Computed values

ordered W0.5Mo0.5SSe, freestanding sheet / vdW-DF2 (remark: doubtful) / electron affinity: 4.98 eV
Ca4Ir (space group I41/amd) / vdW-DF3-opt2 / DOS near E_F (about ±0.4 eV): 0.600 states/eV per atom
monoclinic ordered Hg0.4Zn0.6Se0.6Te0.4 (space group Cm) / DFT (r2SCAN) / m_e*: 0.05 m_e
orthorhombic ordered In1.5Ga0.5NAs (space group Cmm2), neutral N vacancy (V_N), 32-atom cell / r2SCAN+SOC / DOS near E_F (about ±0.4 eV): 0.139 states/eV per atom
hexagonal ZrAuIn (space group P6_3/mmc), (11-20) surface, 7.2 Å film / hybrid DFT (HSE06) / DOS near E_F (about ±0.2 eV): 0.706 states/eV per atom
orthorhombic Rb2Co2NiS4 (space group Fmmm), Fe incorporated on the Ni sublattice (Fe_Ni), 1 in 4 / DFT (r2SCAN) / total spin moment per cell: 10 μB / highest spin magnetic moment among all atomic sites: 2.161 μB
YAuSi (space group P-6m2), (11-20) surface, 6.4 Å film / hybrid DFT (HSE06) / DOS near E_F (about ±0.2 eV): 0.409 states/eV per atom
tetragonal Y5Ag (space group P4/mmm), (110) surface, 10.0 Å film / DFT (r2SCAN) / average nearest-neighbor distance ⟨d_NN⟩: 3.220 Å / slab thickness d between the centres of the outermost atoms: 7.337 Å / minimum atomic pair distance r_min: 3.004 Å